Calculated properties

r2SCAN+rVV10 run on CuC2O2N2H10Cl2 (space group P-1) finished: electron density of states mass = 11 m_e, effective density of conduction states at 300 K = 9.6e+20 per cm³, distance to the next conduction band of its spin = 3.78 eV, hole mass = 4.3 m_e, hole density of states mass = 6.9 m_e, effective density of valence states at 300 K = 4.6e+20 per cm³
r2SCAN+rVV10 run on ZnC2H6 (space group P21/c) finished: mean Bader basin volume (Zn) = 17.3 Å³, mean Bader basin volume (C) = 12.6 Å³, mean Bader basin volume (H) = 6.7 Å³
r2SCAN+U run on CrGeVO6 (space group P42nm) finished: mean electron mass = 6.30 m_e
r2SCAN meta-GGA run on A15 Mo3Ga finished: shear modulus = 127 GPa, Young's modulus = 325 GPa, Poisson ratio = 0.28, density = 9.86 g/cm³, hydrostatic bulk modulus = 244 GPa, universal anisotropy index = 0.16
r2SCAN+rVV10 run on RbTlGeSeS2 (space group C2/m) finished: energy of formation = -0.8 eV/atom
r2SCAN+rVV10 run on C12H8MnN2O4 (space group C2/c) finished: electron mass (at 13° from a) = 1.3 m_e, electron mass (at 13° from the normal to the ab plane) = 1.6 m_e, electron mass (along b) = 2.7 m_e
r2SCAN shifted to the HSE06 gap run on Ca2Ti2O5Se2 (space group C2/m) finished: refractive index at long wavelengths = 2.26, electronic permittivity = 5.11, refractive index at 589 nm = 2.41, birefringence at long wavelengths = 0.209, birefringence at 589 nm = 0.253, onset of direct absorption at 1 per μm = 2.30 eV
r2SCAN meta-GGA run on Nb2Ni2Au (space group P4/mbm) finished: colour CIELAB (L*) = 79, colour CIELAB (a*) = -4, colour CIELAB (b*) = -2, colour CIELAB (C*) = 4
r2SCAN meta-GGA run on WCrRhIr (space group Pmmm) finished: field gradient Vzz (Rh) = 2.53 ×10²¹ V/m², field gradient's asymmetry (Rh) = 0.79
r2SCAN meta-GGA run on Ba4RhSn (space group C2/c) finished: states at Fermi level with spin-orbit coupling = 0.38 per eV per atom
r2SCAN meta-GGA run on MoPt2Ge2Si (space group Pmc21) finished: nearest neighbours (Pt–Si) = 2.41 Å, nearest neighbours (Pt–Ge) = 2.45 Å, nearest neighbours (Mo–Si) = 2.54 Å
r2SCAN meta-GGA run on NiAuSe2 (space group P63/mmc) finished: unscreened plasma energy of free electrons = 2.81 eV, least unscreened plasma energy over polarisations = 1.08 eV, lowest plasmon = 18.39 eV, sunlight absorbed by an opaque piece = 57 %, daylight through a 10 nm film = 35 %, width of hyperbolic range = 0.36 eV
r2SCAN meta-GGA run on V6SiC3 (space group P21/m) finished: volume = 11 Å³/atom
r2SCAN+rVV10 shifted to the HSE06 gap run on CdCl2 (space group P-3m1) finished: refractive index at long wavelengths = 1.85, electronic permittivity = 3.41, refractive index at 589 nm = 1.88, birefringence at long wavelengths = 0.041, birefringence at 589 nm = 0.043, Abbe number = 38; vs measured: CdCl2 (R-3m): refractive index = 1.85 (at 589 nm, middle principal value)
r2SCAN meta-GGA run on Hf2CoRu5B2 (space group P4/mbm) finished: calculated band gap with spin-orbit coupling = 0.00 eV
r2SCAN meta-GGA run on BaAgIn2Ga (space group I4mm) finished: states at the Fermi level = 0.37 per eV per atom
r2SCAN+rVV10 run on AgPb2Br5 (space group C2/c) finished: mean Bader charge (Ag) = 0.51 e, mean Bader charge (Pb) = 1.24 e, mean Bader charge (Br) = -0.60 e
r2SCAN meta-GGA run on KFe2As2 (space group I4/mmm) finished: mean Bader charge (K) = 0.80 e, mean Bader charge (Fe) = 0.57 e, mean Bader charge (As) = -0.97 e
r2SCAN meta-GGA run on Mg4Ga2Sn3 (space group P-1) finished: permittivity at 633 nm (ε1) = -16, permittivity at 633 nm (ε2) = 15
r2SCAN meta-GGA run on AgAuO2 (space group Pmna) finished: energy of formation = -0.2 eV/atom
r2SCAN meta-GGA run on Rb3Ga2F9 (space group P63/mmc) finished: electrons per atom (filled shells, Rb 4p) = 6.0, band centre from the valence band top (filled shells, Rb 4p) = -6.45 eV, electrons per atom (filled shells, Ga 4s) = 0.4, band centre from the valence band top (filled shells, Ga 4s) = -4.47 eV, electrons per atom (filled shells, Ga 4p) = 0.6, band centre from the valence band top (filled shells, Ga 4p) = -2.62 eV
r2SCAN meta-GGA run on Na2RuO4 (space group P21/c) finished: electrons per atom (filled shells, Ru 4d) = 5.4, band centre from the valence band top (filled shells, Ru 4d) = -5.10 eV, electrons per atom (filled shells, O 2p) = 4.9, band centre from the valence band top (filled shells, O 2p) = -3.16 eV
r2SCAN meta-GGA run on Sr2Ir3Ge (space group R-3m) finished: energy of formation = -0.4 eV/atom
r2SCAN meta-GGA run on LaMgAu4Sn2 (space group R-3m) finished: shear modulus = 11.5 GPa, Young's modulus = 32.8 GPa, Poisson ratio = 0.43, density = 11.4 g/cm³, hydrostatic bulk modulus = 78.2 GPa, universal anisotropy index = 12